According to r2SCAN meta-GGA, AlCa2Ir2Mg in Ibam has a states at the Fermi level of 0.25 per eV per atom. At the r2SCAN meta-GGA level, BiMg5Y6 in Immm shows a states at the Fermi level of 0.69 per eV per atom. According to r2SCAN meta-GGA, Ba3Rh4Zn4 in I-43m has a states at the Fermi level of 0.068 per eV per atom. At the r2SCAN meta-GGA level, CuAlSi in F-43m shows a states at the Fermi level of 0.21 per eV per atom. At the r2SCAN meta-GGA level, La2RuAuC in P4/mmm shows a states at the Fermi level of 0.47 per eV per atom. According to r2SCAN meta-GGA, ScZr3 in Pmmn has a states at the Fermi level of 0.71 per eV per atom. At the r2SCAN meta-GGA level, Sc5Y2 in C2/m shows a states at the Fermi level of 1.04 per eV per atom. At the r2SCAN meta-GGA level, MgHf5Rh6 in Immm shows a states at the Fermi level of 0.59 per eV per atom. At the r²SCAN+rVV10 level, NpS4Tl5 in C2/m shows a states at the Fermi level of 0.19 per eV per atom. At the r2SCAN meta-GGA level, AuMg3Rh2Y3 in P-62m shows a states at the Fermi level of 0.58 per eV per atom. According to r2SCAN meta-GGA, Al5LaPtRh in Imm2 has a states at the Fermi level of 0.32 per eV per atom. At the r2SCAN meta-GGA level, Al8ScZr3 in P3m1 shows a states at the Fermi level of 0.45 per eV per atom. According to r2SCAN meta-GGA, AuCa4Ga in C2/c has a states at the Fermi level of 0.76 per eV per atom. At the r2SCAN meta-GGA level, Ca2CuPd2 in C2/c shows a states at the Fermi level of 0.30 per eV per atom. At the r2SCAN meta-GGA level, Hf2ZnSi2 in C2/m shows a states at the Fermi level of 0.24 per eV per atom. According to r2SCAN meta-GGA, CaGeIn2 in P4/mmm has a states at the Fermi level of 0.42 per eV per atom. At the r2SCAN meta-GGA level, B3CoIr6 in P2_1/m shows a states at the Fermi level of 0.42 per eV per atom. According to r2SCAN meta-GGA, As2MnRbRu in I-4m2 has a states at the Fermi level of 0.52 per eV per atom. According to r2SCAN meta-GGA, CaRh2Sn2 in P4/nmm has a states at the Fermi level of 0.48 per eV per atom. At the r2SCAN meta-GGA level, BPt6SbSr2 in R-3m shows a states at the Fermi level of 0.27 per eV per atom. At the r2SCAN meta-GGA level, CsNb6S8 in P-3 shows a states at the Fermi level of 0.14 per eV per atom. According to r2SCAN meta-GGA, AgCaSn in Imm2 has a states at the Fermi level of 0.25 per eV per atom. At the r2SCAN meta-GGA level, BaAg2Bi2O6 in C2/m shows a states at the Fermi level of 0.043 per eV per atom. At the r2SCAN meta-GGA level, CuFeNi2 in I4/mmm shows a states at the Fermi level of 0.46 per eV per atom.